Calculated properties

rev-vdW-DF2 predicts that the reaction Al(CH3CH(CH2)CH3)3* → Al(CH3CH(CH2)CH3)2* + CH3CH(CH2)CH3* on Al/Ni-terminated NiAl(110) precovered with 1.2 iPr-amd per nm² (1.64 nm² cell, iPr-amd: N,N'-diisopropylacetamidinate) (remark: getting through the layer probably has a higher barrier) has an Al-C separation at the saddle point for the dissociating bond of 2.73 Å, a rigid-slab imaginary frequency at the first-order saddle point, given as a positive number of 80 cm-1, a q_ads(TS), net Bader charge of -0.19 e and a ZPE correction to Ea,fwd of 0.03 eV.
rev-vdW-DF2 predicts that the reaction Al(C2H5)2(EtCp)* → Al(C2H5)2* + (EtCp)* on Al/Ru-terminated RuAl(110) has an Al-C separation at the saddle point for the dissociating bond of 2.77 Å, a rigid-slab imaginary frequency at the first-order saddle point, given as a positive number of 125 cm-1, a q_ads(TS), net Bader charge of -0.07 e and a ZPE correction to Ea,fwd of 0.00 eV.